DFT results

compound & space group & theory & result \\
\hline
LiEuGaF$_{6}$ & P$\bar{3}$1c & DFT (r2SCAN) & site-projected magnetic moment of Eu 6.78 Bohr magnetons \\
Na3Sr2EuBiP2 & Amm2 & r2SCAN+rVV10 & barycentre of the filled part of the Bi 6p band referenced to the valence band edge E$_{v}$ -2.31 eV; number of electrons in occupied 3p states per P atom 4.6; barycentre of the filled part of the P 3p band referenced to the valence band edge E$_{v}$ -2.22 eV \\